{"formula": "tetragonal Ti2IrNiCu2Al2", "sg": "P-4m2", "xc": "GGA-PBEsol", "formation energy per atom [eV atom⁻¹]": -0.57}